First-principles data

## In2Al2SbPAs2 (#1), P1 order with 56% unlike pairs
DFT-PBE results
energy of formation: -0.28 eV/atom

## CoRu3Ni2Si3 (#119)
DFT-PBEsol results
energy of formation: 0.01 eV/atom

## Hg5S4Te (#119)
DFT-PBE results
energy of formation: -0.11 eV/atom

## Na5PH2 (#123)
PET-OMat-S+D3(BJ) (machine-learned potential) results
energy of formation: -0.20 eV/atom

## SnPb3C2Ge2 (#156)
PW91 results
remark: doubtful: it includes the strain energy of another functional's geometry
energy of formation: 0.91 eV/atom

## TiVO4 (#119)
DFT (LDA) results
remark: doubtful: it includes the strain energy of another functional's geometry
energy of formation: -3.04 eV/atom

## Co6MoSi6 (P6/mmm)
r²SCAN+rVV10 results
energy of formation: -0.38 eV/atom

## HfTiSSe3 (#156)
PET-OMat-S (machine-learned potential) results
remark: doubtful: it includes the strain energy of another functional's geometry
energy of formation: -1.25 eV/atom

## YLiOTe (#156)
DFT-PBE results
energy of formation: -1.88 eV/atom

## LiHg6Cd (P4/mmm)
DFT-PBEsol results
energy of formation: -0.13 eV/atom

## ZrSn2Te6, sheet
DFT (LDA) results
energy of formation: -0.25 eV/atom

## SnSiO4 (#20)
SevenNet-l3i5 (machine-learned potential) results
energy of formation: -2.04 eV/atom

## Co2Pd2GeSi3 (#6)
PET-OMat-S (machine-learned potential) results
energy of formation: -0.48 eV/atom

## SbTaF8 (#65)
PET-MAD-S 1.6+D3(BJ) (machine-learned potential) results
energy of formation: -2.90 eV/atom

## TiBiAl2O6 (#146)
DFT-PBE results
energy of formation: -2.36 eV/atom

## Sn4S4SeTe3 (R3m)
PET-MAD-S 1.6 (machine-learned potential) results
energy of formation: -0.34 eV/atom

## HfSnTe4, isolated sheet
DFT (r2SCAN) results
remark: doubtful: it includes the strain energy of another functional's geometry
energy of formation: -0.52 eV/atom

## Sr2CoSe3O9 (P-1)
PBE+U results
energy of formation: -2.00 eV/atom

## MoVS4 (#187)
rev-vdW-DF2 results
energy of formation: -1.04 eV/atom

## CdPb2Se2Te (#44)
DFT-PBEsol results
energy of formation: -0.43 eV/atom

## ZnIn2Se2Te2 (#5)
DFT-PBE results
remark: doubtful: it includes the strain energy of another functional's geometry
energy of formation: -0.47 eV/atom

## Ga3P2As (#8), Cm order
MACE-MPA-0 (machine-learned potential) results
energy of formation: -0.41 eV/atom

## Ga2AlPAs2 (#44)
DFT-PBE results
energy of formation: -0.42 eV/atom

## Cd2MnS2Se (P3m1)
DFT-PBE results
remark: not the ground state
energy of formation: -0.57 eV/atom